First-principles data

formula  symmetry  system  method  remark  result
conversion of adsorbed RuHF4 and adsorbed hydrogen into adsorbed RuF4 and adsorbed H2 on Al/Ru-terminated RuAl(110)  -  -  rev-vdW-DF2  this method puts whole depositions too far uphill  reaction energy for separately adsorbed reactants and products -0.19 eV
MoCl5 on NH-terminated θ-TaN(0001), a complete NH layer occupying the next N sites  -  molecularly adsorbed at 1.12 per nm²  r2SCAN+rVV10  not checked against measurements; the program warned about an electronic state; an idealized termination  E_ads (negative for stable adsorption) -2.09 eV
Co(acac)2 adsorbed on Al/Co-terminated CoAl(110) precovered with 4.4 C2H5 per nm²  -  1.6 nm² cell, acac: acetylacetonate  RPBE//rev-vdW-DF2  the same calculation in rev-vdW-DF2 missed its lab check on clean surfaces; the program warned about an electronic state; it binds differently on the clean surface  change in E_ads with respect to the pristine surface (positive = less strongly bound) 0.36 eV
monoclinic zirconium oxide  P2_1/c, #14  niobium substituting for zirconium (Nb_Zr), charge 0, spin 1/2, about C1 symmetry, nucleus: O with 2 Zr at 2.07 to 2.08 Å and 1 Nb at 2.08 Å, 2.08 Å from the atom with the most spin  PBEsol on HSE06 geometries  -  isotropic ¹⁷O HFCC 2.25 MHz; anisotropic part b of the ¹⁷O hyperfine interaction (A∥ = a_iso + 2b) -1.62 MHz; spin-up minus spin-down electron count in the atom's Voronoi cell 0.014 electrons